Computed values

r2SCAN+rVV10 gives Ni2Te3 in R-3m, #166 a volume of 20.9 Å³/atom.

DFT (r2SCAN) gives CaBiF5 in P2_1/c, #14 a mean Bader basin volume (Ca) of 11.5 Å³, a mean Bader basin volume (Bi) of 18.0 Å³ and a mean Bader basin volume (F) of 14.2 Å³.

DFT (r2SCAN) gives ScPt2Ge in P63/mmc an electrons per atom (filled shells, Ge 4p) of 3.0 and a band centre from the Fermi level (filled shells, Ge 4p) of -4.17 eV.

DFT (r2SCAN) gives SrPd3P in P4mm, #99 a colour CIELAB (L*) of 75, a colour CIELAB (a*) of 1, a colour CIELAB (b*) of -2 and a colour CIELAB (C*) of 2.

DFT (r2SCAN) gives the Mössbauer hyperfine parameters of 193Ir in K2La2IrO7 in R-3c, #167 an isomer shift against Ir metal (Ir) of 1.05 mm/s.

DFT (r2SCAN) predicts that AgCu3F6 in C2/m, #12 has a nearest neighbours (Cu–F) of 1.94 Å and a nearest neighbours (Ag–F) of 2.44 Å.

DFT (r2SCAN) gives CuAg2Ga8 in Immm an electrons per atom (filled shells, Cu 3d) of 9.6, a band centre from the Fermi level (filled shells, Cu 3d) of -3.97 eV, an electrons per atom (filled shells, Ag 4d) of 9.7, a band centre from the Fermi level (filled shells, Ag 4d) of -5.49 eV, an electrons per atom (filled shells, Ga 4s) of 1.2 and a band centre from the Fermi level (filled shells, Ga 4s) of -5.96 eV.

r2SCAN+U+rVV10 gives K2CdMnBr6 in P21/c a volume of 29.3 Å³/atom.

hybrid DFT (HSE06) gives C12H14N2NiO4 in C2/c, #15 a theoretical band gap of 3.91 eV.

DFT (r2SCAN) predicts that SrMg2Au2 in I4/mmm, #139 has a field gradient Vzz (Sr) of 3.27 ×10²¹ V/m², a field gradient's asymmetry (Sr) of 0.00, a quadrupole coupling size (Sr) of 24.1 MHz, a highest NQR line (Sr) of 4.02 MHz and a field gradient Vzz (Mg) of 0.03 ×10²¹ V/m².

DFT (r2SCAN) gives Sc9Sn3N2 in P-3m1 a magnetisation of 0.17 T and a spin polarisation at Fermi level of -4 %.

r2SCAN+rVV10 gives CsKAu2Se2 in Amm2, #38 a volume of 32.2 Å³/atom.

hybrid DFT (HSE06) gives RbKSbF5 in Cmcm a theoretical band gap of 6.08 eV.

DFT (r2SCAN) gives MgNbAu2 in P4/mmm, #123 a theoretical band gap with spin-orbit coupling of 0.00 eV.

DFT (r2SCAN) gives Sc11Ir4Al9 in Cmmm, #65 a theoretical band gap with spin-orbit coupling of 0.00 eV.

DFT (r2SCAN) gives VMn2Rh in P4/mmm, #123 a states at the Fermi level of 0.39 per eV per atom.